First-principles data

Task: estimate the r2SCAN result for VWCr4 [Pmma] (remark: doubtful: it includes the strain energy of another functional's geometry).
Answer: E_f 0.3 eV atom⁻¹

Task: estimate the r2SCAN+rVV10 result for PbFBr [P4/nmm].
Answer: E_f -2.0 eV atom⁻¹

Q: What does rev-vdW-DF2 give for Mn2GeBr6 [P-31m]?
A: The E_f is -0.9 eV atom⁻¹.

Task: estimate the LDA result for CuSnZn2O4 [#44] (remark: doubtful: it includes the strain energy of another functional's geometry).
Answer: E_f -1.1 eV atom⁻¹